* MoZr₃C₂N₂ [Cm]: DFT-r2SCAN density of states within about 0.2 eV of the Fermi energy 0.391 states/eV per atom
* In₂Ag [Fm-3m], neutral N at an interstitial site (Nᵢ), 24-atom host supercell: DFT-PBEsol density of states within about 0.4 eV of the Fermi energy 0.367 states/eV per atom
* AgMg₂F₅ [Cmcm], Br atom occupying a F lattice site (Br(F)) (site 3 of 3), 1 out of 30: DFT-HSE06 computed largest energy gap near the Fermi level 3.874 eV, computed energy of the lowest unoccupied state relative to the highest occupied state 3.874 eV
* BeIn2SiN4 [I-42m]: DFT-PBEsol mean atomic volume 12 Å³ per atom
* Ga₄Ir₂Sr₃(0 1 0) [C2/m], d_slab = 8.9 Å: DFT-PBEsol density of states within about 0.2 eV of the Fermi energy 0.642 states/eV per atom
* Ti₅Zr₂HfN₈ [R3m]: PBEsol+U density of states within about 0.4 eV of the Fermi energy 0.390 states/eV per atom
* TiZrHf₂O₂ [C2/m]: MACE-MPA-0 (machine-learned potential) polycrystalline shear modulus in the Voigt-Reuss-Hill approximation 70.47 GPa, modulus of elasticity (Hill average) 186.3 GPa, maximum zone-centre vibrational frequency of the computational cell 401.5 cm^-1, mixing energy relative to HfTiO and HfZrO in the P2/m structure 31.68 meV per atom, νH 0.322, longitudinal wave speed cL in a polycrystal 5.231 km/s
* MoSi₂, (101) film, ~12 Å thick, outermost Si replaced by Al: DFT-PBEsol WF 4.4 eV
* AgTi₂ [I4/mmm]: rMS-RPBEl density of states within about 0.4 eV of the Fermi energy 0.730 states/eV per atom
* Ca3Ni7Si2 [R-3m]: DFT (LDA) computed band-gap energy 0.0 eV
* AlGa₅Sb₆ [Pmm2], In atom occupying an Al lattice site (In(Al)), 1 out of 4: B1WC computed largest energy gap near the Fermi level 0.934 eV, computed energy of the lowest unoccupied state relative to the highest occupied state 0.934 eV
* Ti₂GeSi₃ [Pmm2]: DFT-PBEsol formation energy per atom -0.5 eV atom⁻¹